First-principles data

V4Sb7Se17 [No. 1] was studied in r2SCAN+D4, where its calculated band gap Eg equals 0.0 eV.
K4MgI6 [No. 167] was studied in r2SCAN+rVV10, where its ρ_calc equals 3.58 g/cm³, its energy above the convex hull of competing phases equals 12 meV/atom and its E_coh per atom equals 2.85 eV per atom.
strontium metagermanate [No. 2] was studied in HSEsol, where its E_form equals -2.4 eV per atom.
Sc2W3O12 [Pbcn] was studied in HSE06, where its E_form equals -2.7 eV per atom. Measurements on it find a formation enthalpy of -4657 kJ/mol.
Within HSE06, K3AlTe3 [P21/c] is found to have a calculated min. direct gap of 3.30 eV and a calculated Eg (with SOC) of 3.08 eV.
Ta3Au2N2 [P63/mmc] was studied in r²SCAN, where its ρ_calc equals 16.72 g/cm³, its energy above the convex hull of competing phases equals 71 meV/atom, its E_coh per atom equals 6.52 eV per atom and its DOS(EF) equals 0.16 per eV per atom.
ScTaB3H [No. 166] was studied in r²SCAN, where its Wulff-averaged surface energy equals 1.22 J m-2, its fractional area of the dominant set of symmetry-equivalent faces on the Wulff polyhedron equals 61 %, its equilibrium morphology flatness equals 3.77, its elongation of the Wulff shape equals 1, its Wadell sphericity of the Wulff polyhedron equals 0.70 and its formation energy ΔEf for a 5 nm crystallite equals -0.677 eV per atom.
Within r²SCAN, Zr2TiGe6 [Cmcm] is found to have a B0 of 116 GPa.
Cu2MnTi3Se8 [No. 166] was studied in r²SCAN, where its largest atomic magnetic moment equals 4.05 μ_B, its net magnetization equals 0.20 T, its abs((N_↑ − N_↓)/(N_↑ + N_↓)) at EF equals 86 % and its energy by which FM order is favored over the best competing order equals 67 meV per magnetic atom.
The (100) surface of Ca3ZnO [Pm-3m] was studied in r²SCAN, where its surface energy equals 0.6 J m-2.
Within r2SCAN+rVV10 with independent particles and HSE06's gap, where absorption reaches 1 per μm, Rb2VSe3 [No. 12] (gap: HSE06, wavelength: 589, thickness: 500) (remark: by direct transitions alone, 0.16 eV above the indirect gap) is found to have a threshold energy hν for an absorption coefficient of 1 per micron of 2.40 eV.
Li8Ba16Sc8AlSi15 [P1] was studied in r²SCAN (remark: the magnetic order is undecided), where its largest atomic magnetic moment equals 0.15 μ_B, its net magnetization equals 0.01 T and its abs((N_↑ − N_↓)/(N_↑ + N_↓)) at EF equals 21 %.
Ta22TlGa5SnC16 [No. 156] was studied in r²SCAN, where its average volume per atom equals 13 Å³/atom.
Within r²SCAN, Ca4Ni3O10 [No. 14] is found to have an E_form of -2.1 eV per atom.
ZnBeSi2N4 [No. 33] was studied in r²SCAN, where its average volume per atom equals 9 Å³/atom.
Within GGA-PBEsol, Ni3GeTe2 [No. 194] is found to have an average volume per atom of 18 Å³/atom.
Within r²SCAN, W3Ni4Pd4(113) surface [No. 12] (spin-restricted) is found to have a vacuum work function of 5.0 eV.
KBaSrYTi4O12 [No. 25] was studied in HSE06, where its average volume per atom equals 13 Å³/atom.
The (21-31) surface of La2Pd6B [R-3m] was studied in r²SCAN, where its surface energy equals 1.2 J m-2.
NbGa2Al [I4/mmm] was studied in r²SCAN, where its average volume per atom equals 16 Å³/atom.
Within r²SCAN, Pd5Pb3(001) surface [No. 59] is found to have a surface energy of 0.8 J m-2.
BaAcSiO3N [No. 62] was studied in r²SCAN, where its E_form equals -2.9 eV per atom.
Within HSE06, K2TcO3F3 [No. 156] is found to have a calculated min. direct gap of 4.52 eV.
InO [I4/mmm] was studied in rev-vdW-DF2, where its average volume per atom equals 19 Å³/atom.
Ca3ZnO4 [No. 10] was studied in r²SCAN, where its average volume per atom equals 13 Å³/atom.
neodymium iridate(121) surface [No. 44] was studied in r²SCAN, where its surface energy equals 1.4 J m-2.
Cd5Be2O7 [C2] was studied in r²SCAN, where its shear modulus G equals 36 GPa and its modulus of elasticity in tension equals 99 GPa.
Within r²SCAN, YAu2 [No. 139] is found to have a B0 of 108 GPa.
Within r²SCAN, RbTi2O4 [P-1] is found to have a B0 of 88 GPa.
Within r²SCAN, Mo3Pd25In4(111) surface [No. 221] is found to have a surface energy of 1.6 J m-2.
MgAl4O7 [C2/c] was studied in HSEsol, where its E_form equals -3.1 eV per atom.
AgCd11Zn4Te15Br [No. 8] (spin-restricted) was studied in HSEsol, where its average volume per atom equals 32 Å³/atom.